Simulation summary

r2SCAN+rVV10//rev-vdW-DF2 gives Ni(CH3NC(CH3)NCH2)(Me-amd) adsorbed on Ni(111) (Me-amd: N,N'-dimethylacetamidinate) (remark: the same calculation in rev-vdW-DF2 missed its lab check) a formation energy (reference phases: Ni(s), CH4(g), NH3(g), H2(g)) of 8.34 eV.
HISS gives interstitial H near the interface of Al2O3 on Ge(001) (2.2 Å into the amorphous Al2O3 from interface 2, the lower (001) face of Ge against Al2O3, bonded to 1 O at charge +1, bonded to 1 O at charge -1, Fermi level at the VBM of Ge, against H2 molecules) (remark: one site in one model; not checked against measurements) a formation energy, charge state +1 of -1.21 eV.
HSE06 predicts that an O vacancy near the interface of Al2O3 on SiO2 on Si(001) (2.6 Å into the amorphous SiO2 from interface 4, the lower (001) face of Si against SiO2, at a site bonded to 2 Si, Fermi level at the VBM of Si, against O2 molecules) (remark: one site in one model; the defect moves or rebonds away from this site; not checked against measurements) has a formation energy, charge state +2 of 5.65 eV and a formation energy, charge state +1 of 6.07 eV.
r2SCAN+rVV10//rev-vdW-DF2 gives SiH3SiH2 on EtCp-covered Ni/Si-terminated NiSi(111) (1.9 EtCp per nm²) (slab cell with a surface area of 1.54 nm²) (remark: the same calculation in rev-vdW-DF2 missed its lab check on clean surfaces) a formation energy w.r.t. SiH4(g) + H2(g) of -1.07 eV.